When a CsO₃Br(112̄0) slab (space group No. 160) (thickness t = 9.7 Å) is calculated with MS1 (remark: doubtful: it includes the strain energy of another functional's geometry), the γ_surf is 0.2 J/m².